Computed values

When W-substitutional Os in freestanding ML 2H-WSe$_2$ is calculated with HSE06, the favoured charge state q for E$_F$ in the middle of the gap is 0.00 e, the most positive stable charge state is 1 e and the most negative stable charge state is -1 e.
We ran PBEsol on the exchange of a solute Ta atom with a neighboring Au vacancy in Au (gold) [Fm$\bar{3}$m, No. 225] (jump distance 2.92 Å, fractional displacement (0, 0.5, 0.5)) (remark: not checked against measurements; may depend on the cell's size) and found that its activation barrier for the jump is 1.55 eV.
We ran r2SCAN+rVV10 on the reaction O-H* + AlCl3 → O-AlCl2* + HCl at a full inhibitor layer of (dimethylamino)trimethylsilane (bound by SiMe3(NMe2) + H* → SiC3H9* + C2H7N; 2.8 per nm²), less one molecule per cell, on amorphous SiO$_2$ with 4.1 OH/nm² (1.45 nm² of surface per supercell) (remark: one patch of a glass that a learned potential made; the slab has a lower form) and found that its atoms-in-molecules (AIM) charge of the reacting H atom at the transition state is 0.55 e, its atoms-in-molecules (AIM) charge of the reacting Al atom at the transition state is 2.52 e and its atoms-in-molecules (AIM) charge of the reacting Cl atom at the transition state is -0.67 e.
We ran harmonic transition-state theory on optB88-vdW//rev-vdW-DF2 on HF* → F* + H* on F-precovered Ir(211) (14.6 F atoms/nm²) (slab area 1.09 × 10⁻¹⁴ cm² per cell) (remark: the same calculation in rev-vdW-DF2 missed its lab check on clean surfaces' barriers; the layer has a lower arrangement that the search missed; the layer rearranges into a higher form than its reference, and a lower one may exist; only an estimate, as no saddle converged) and found that its log10 of the probability of reaction per impinging gas molecule at 300 °C, provided the layer does not block it is -14.3.
When the reaction NiBr⁺(g) → Ni⁺(g) + Br(g) is calculated with ωB97M-V//ωB97X-D3(BJ) (remark: not checked against measurements; includes a large, rough spin-orbit shift; a ground state's spin is unsure), the energy of dissociation at 0 K is 1.94 eV.
We ran optB88-vdW//rev-vdW-DF2 on an adlayer of atomic C on Si-terminated tetragonal MoSi2(112) (1.24 nm² cell) (remark: not checked against measurements) and found that its ΔE$_f$ per adsorbate at 0.8 nm^-2 vs. CH$_4$(g) and H$_2$(g), mean is 2.21 eV.
We ran one-shot HSE06 on r2SCAN+rVV10 orbitals and geometries on a free-standing α-Al$_2$O$_3$(11$\bar{2}$0) slab (corundum, R$\bar{3}$c) with 6 cation layers (4 adsorbed HF per face per 36 Å² surface unit cell, indices based on a 4.8 × 4.8 × 13.0 Å unit cell) (remark: this method missed its lab check; some molecules are loosely bound and turn easily; sensitive to the arrangement of H; the k-mesh can miss a band edge) and found that its ionisation energy from the bulk band edge (mean of both faces) is 8.86 eV.
We ran r2SCAN+rVV10 on one Sc atom on free-standing monolayer 1H-MoSe2 with a vacancy of one Mo and all its six Se neighbours (at the transition state for passing through) and found that its atom-to-midplane distance of the sheet is 0.03 Å, its Sc Bader charge is 1.59 e, its Hirshfeld atomic spin moment, Sc is 0.22 μ_B, its spin moment of the whole cell (N↑ − N↓) is 3 μ_B, its shortest Sc-Se distance is 2.91 Å and its shortest Sc-Mo distance is 2.93 Å.
We ran ωB97M-V//PBE0-D3(BJ) on the gas-phase reaction CdCl2 → CdCl + Cl and found that its bond dissociation enthalpy (BDE) at 298 K is 388.5 kJ/mol, its G(products) − G(reactants) at 298 K and 1 bar is 348 kJ/mol, its G(products) − G(reactants) at 500 K and 1 bar is 319 kJ/mol and its G(products) − G(reactants) at 700 K and 1 bar is 290 kJ/mol.
When gaseous NiF3 (name: nickel trifluoride) is calculated with ωB97X-D3(BJ), the distance from the Ni centre to the nearest ligand F atom is 1.713 Å, the maximum centre-to-ligand Ni–F distance is 1.723 Å, the minimum bond angle θ(F–Ni–F) is 116 degrees and the largest F–Ni–F bond angle is 122 degrees.
When an O atom (bonded to 2 Si at 1.61 to 1.65 Å with an angle of 137°; 2.3 Å from the defect's centre; 0.3 Å into the amorphous SiO2 from the interface) at an O vacancy with added H (charge -1; 1.1 Å into the Si from the interface) in a stack of model 2 of the SiO$_2$/Si(001) interface is calculated with PBEsol ΔSCF on HSE06 geometries (remark: atoms' shifts narrowly missed their lab check; one small model of the interface; the passivant doesn't stay bonded at the defect), the O 1s BE shift vs. the same atom without the defect is -0.36 eV, the initial-state O 1s binding energy shift relative to the same atom in the defect-free structure is -0.18 eV and the ΔE$_B$^final(O 1s), screening term only, vs. the same atom without the defect is -0.18 eV.
When the gas-phase dissociative electron attachment e⁻ + AlH2(vinyl) → AlH(vinyl)⁻ + H is calculated with r2SCAN-D4//ωB97X-D3(BJ) (remark: not checked against measurements), the thermochemical threshold E$_{th}$(0 K) is 2.53 eV.